DFT results

a free-standing (001) film of 10 cation layers cut from rutile (P42/mnm) TiO2 (at +2% biaxial strain, bare) was studied in LDA on r²SCAN+rVV10 geometries (remark: not checked against measurements), where its surface energy σ (mean of both faces, relative to the equally strained crystal) equals 1.56 J/m² and its absolute electrostatic potential energy difference between the vacuum regions on either side of the slab equals 0.03 eV.
the 4-cation-layer free-standing (001) slab of α-PbO$_{2}$-structured SnO$_{2}$ (Pbcn) (indexed on a 4.7 × 5.7 × 5.2 Å cell, bare) was studied in one-shot HSE06 on r²SCAN+rVV10 orbitals and geometries (remark: not checked against measurements; it may have no barrier to the lower form; only metastable), where its surface energy σ (mean of both faces) equals 1.57 J/m² and its energy with the rutile-structured bulk (P42/mnm) taken as zero equals 722.7 meV per cation.
Within LDA on r²SCAN+rVV10 geometries, a free-standing (111) slab of polar orthorhombic (Pca21) ZrO$_{2}$ with 2 cation layers (polar axis c, with 4 H2O taken up on each face and 1 × (H⁺ taken off on the positive face and H⁺ added on the negative face) per 46 Å² cell) (remark: not checked against measurements) is found to have a surface energy σ (mean of both faces, relative to the crystal and free H2O at 0 K) of -0.72 J/m², an energy with respect to the bulk monoclinic (P21/c) phase and isolated H$_{2}$O at 0 K of -471.0 meV per cation, a ΔE$_{bulk}$ of the parent phase relative to the m-phase (P21/c) of 40.1 meV per cation and a reaction energy ΔE$_{rxn}$ for H$_{2}$O uptake (per cell, bare-film reference, negative if downhill) of -12.135 eV.
Within LDA on r²SCAN+rVV10 geometries, a freestanding (110)-oriented monoclinic HfO$_{2}$ (P21/c) thin film with a thickness of 8 cation layers (with 1 HCl taken up on each face per 38 Å² cell) (remark: not checked against measurements) is found to have a surface energy σ (mean of both faces, relative to the crystal and free HCl at 0 K) of 0.67 J/m², an energy with respect to the bulk monoclinic (P21/c) phase and isolated HCl at 0 K of 197.1 meV per cation and a binding energy per adsorbed HCl relative to the pristine film (negative for favorable binding) of -2.487 eV.
Within PBEsol on r²SCAN+rVV10 geometries, a freestanding (111)-oriented monoclinic Hf$_{0.5}$Zr$_{0.5}$O$_{2}$ (P21/c) thin film with a thickness of 5 cation layers (Hf and Zr in alternate planes, with 1 × (3 O replaced by 2 N) on each face per 49 Å² cell) (remark: not checked against measurements) is found to have a surface energy σ (mean of both faces, relative to the crystal and free NH3 and H2O at 0 K) of 2.89 J/m², a total energy referenced to the monoclinic (P21/c) bulk crystal and isolated NH$_{3}$ and H$_{2}$O at T = 0 K of 883.2 meV per cation, a reaction energy per 3 O replaced by 2 N in the bare film, consuming NH$_{3}$ and releasing H$_{2}$O (negative if favorable) of 4.736 eV and an absolute electrostatic potential energy difference between the vacuum regions on either side of the slab of 0.08 eV.
a free-standing θ-Al$_{2}$O$_{3}$(100) slab (C2/m) with 8 cation layers (indexed on a 11.8 × 2.9 × 5.6 Å cell, bare) was studied in one-shot HSE06 on r²SCAN+rVV10 orbitals and geometries (remark: not checked against measurements), where its surface energy σ (mean of both faces) equals 0.68 J/m², its energy relative to the bulk α (corundum, R-3c) phase equals 131.0 meV per cation and its energy of the crystal that it was cut from relative to the bulk α (corundum, R-3c) phase equals 45.1 meV per cation.
a freestanding (100)-oriented film of rocksalt AlN (Fm-3m, 5 cation layers thick) (bare) was studied in r²SCAN on r²SCAN+rVV10 geometries (remark: not checked against measurements), where its surface energy σ (mean of both faces) equals 1.54 J/m², its total energy with respect to the bulk wurtzite structure (space group P63mc) equals 643.4 meV per cation, its energy of the crystal that it was cut from relative to the bulk wurtzite (P63mc) phase equals 331.0 meV per cation and its absolute electrostatic potential energy difference between the vacuum regions on either side of the slab equals 0.00 eV.
VAl$_{3}$ (211) (I4/mmm) (outer planes as cut: Al/Al/V/Al at depths of 0.0/0.4/0.8/1.2 Å, axes: 3.8 × 3.8 × 8.3 Å) was studied in rev-vdW-DF2 (remark: not checked against measurements), where its surface energy σ (at mid-range chemical potentials) equals 2.16 J/m², its surface energy σ (Al-poor limit) equals 2.20 J/m² and its surface energy σ (Al-rich limit) equals 2.12 J/m².